intermetallic Sc<sub>2</sub>RuAg<sub>3</sub> (P4/mmm) by r2SCAN meta-GGA → average Bader volume per Sc atom 10.9 Å³, average Bader volume per Ru atom 24.9 Å³, average Bader volume per Ag atom 20.0 Å³
MnGeTeO<sub>6</sub> (P312) by r2SCAN+U shifted to the HSE06 gap → absorption threshold for vertical transitions at α = 1 μm⁻¹ 3.96 eV, calculated optical absorption onset relative to E<sub>g</sub> 0.74 eV, absorption threshold for vertical transitions at α = 10 μm⁻¹ 4.75 eV, direct optical absorption coefficient α at λ = 589 nm 0.00 per μm, ideal solar cell efficiency for a 0.5 μm thick absorber with direct absorption only 0.4 %